First-principles data

Formula	Space group	System	Theory	Result
HfTi2Nb5Se12	P321	-	r2SCAN+rVV10	computed E_g 0.0 eV
La3AuO6	P-1	non-spin-polarized	r²SCAN	theoretical density 6.98 g cm⁻³; energy of cohesion 6.06 eV/atom
BaCu2S2	Pnma	-	r²SCAN	total magnetic moment per atom 0.0 μB/atom
MnAl2Sn	P1	-	r²SCAN	theoretical density 4.83 g cm⁻³; energy relative to competing phases 58 meV per atom; energy of cohesion 3.56 eV/atom; N(E_F) 0.30 per eV per atom
LaSbO4	P21/c	-	a learned potential, on a structure that the potential relaxed and DFT didn't	MLIP-relaxed volume (no DFT relaxation) 13.47 A^3/atom; formation energy from a machine-learning potential on its own relaxed structure without DFT relaxation -2.678 eV/atom; ΔE_MLIP vs. competing phases (MLIP-relaxed, not DFT-relaxed) -43 meV per atom
ordered ThHf0.5Zr1.5Se3S3	P-1	-	HSE06	computed E_g 1.2 eV
MgScHfTiO6	R3	-	r²SCAN	formation enthalpy -3.4 eV/atom
Cd3TeO5	P21	-	PET-MAD, harmonic, on a structure that the potential relaxed and DFT didn't	minimum optical mode frequency at Γ from a machine-learning force field (MLFF, imaginary modes negative) 17 cm-1; MLIP highest zone-center phonon frequency without the non-analytical correction 715 cm-1; MLIP-predicted frequency of the softest cell-doubling mode (negative for an unstable mode) -44 cm-1; largest imaginary phonon frequency from a machine-learning potential (given as negative, 0 if none) -44 cm-1; MLIP maximum phonon frequency 724 cm-1